{"compound": "RuBaSbO6", "space_group": "#149", "method": "r²SCAN", "high-frequency edge of the phonon DOS [1/cm]": 680, "highest longitudinal-optic mode frequency at the Brillouin zone centre [1/cm]": 672, "phonon band centre [1/cm]": 360, "equivalent Debye temperature for the first phonon frequency moment [K]": 690, "largest frequency gap in the phonon band structure [1/cm]": 106, "zero-point energy correction [meV atom⁻¹]": 66.9}
{"compound": "HfTe4", "space_group": "P4/mcc", "method": "r²SCAN", "Tc assuming an effective Coulomb repulsion μ* of 0.10 [K]": 0.00, "Tc assuming an effective Coulomb repulsion μ* of 0.16 [K]": 0.00}
{"compound": "SrSbSe2F", "space_group": "#129", "system": "electrons", "method": "HSE06+SOC", "peak thermoelectric power factor per relaxation time at 300 K [×10¹⁰ W/(m K² s)]": 28, "peak thermoelectric power factor per relaxation time at 600 K [×10¹⁰ W/(m K² s)]": 100, "peak thermoelectric power factor per relaxation time at 900 K [×10¹⁰ W/(m K² s)]": 190}
{"compound": "magnesium zinc selenide MgZn3Se4", "space_group": "#215", "system": "electrons", "method": "r2SCAN+SOC", "Seebeck coefficient α for a doping density of 1e+18/cm³ at 600 K [μV K⁻¹]": -342, "Seebeck coefficient α for a doping density of 1e+19/cm³ at 600 K [μV K⁻¹]": -160, "Seebeck coefficient α for a doping density of 1e+20/cm³ at 600 K [μV K⁻¹]": -49}